Task: estimate the r2SCAN+rVV10 result for the band of the Ge-H stretch of GeH bonded to three Si (one mode per cell) at the reacting site before the step O-H* + SiMe3(NMe2) → O-SiMe3* + HNMe2 on Si0.5Ge0.5(100) dimer row with OH on Si and H on Ge in every dimer, alternating side to side (1.2 nm² per periodic cell) (remark: one random arrangement of the alloy).
Answer: average bond length for the stretching mode 1.544 Å and bond-projected interatomic force constant in Cartesian coordinates 14.6 eV/Å²

Q: What does rev-vdW-DF2 give for the band of the O-H stretch of weakly hydrogen-bonded OH bonded to Si (the lower in wavenumber of 2 such; one mode per cell) at the reacting site before the step O-HfI3* + H2S → O-HfI2(SH)* + HI (earlier: HfI4 binds at O-H and loses I as HI) on alpha-cristobalite SiO2 (101) surface carrying 4.9 × 10¹⁴ single silanols/cm² (1.6 nm² per periodic cell)?
A: The average bond length for the stretching mode is 0.982 Å.

Task: estimate the rev-vdW-DF2 result for the band of the O-H stretch of OH bonded to Al (one mode per cell) at the reacting site after the step O-H* + HfCl4 → O-HfCl3* + HCl on hydroxyl-covered α-Al2O3(1-102) with terminal OH at 4.1/nm² and bridge-bonded OH at 4.1/nm² (1.2 nm² per periodic cell) (remark: the product may have lower forms).
Answer: average bond length for the stretching mode 0.968 Å

Q: What does r2SCAN+rVV10 give for the band of the symmetric Ru-C stretch of C bonded to O and Ru (one mode per cell) at the reacting site after the step Ru(chd)(CO)3 → Ru(chd)(CO)2* + CO (chd = 1,3-cyclohexadiene) on β-Si3N4(0001) with 6.0 NH2 and 6.0 NH per nm² (1.5 nm² cell) (remark: the product may have lower forms)?
A: The average bond length for the stretching mode is 1.882 Å and the bond-projected interatomic force constant in Cartesian coordinates is 11.2 eV/Å².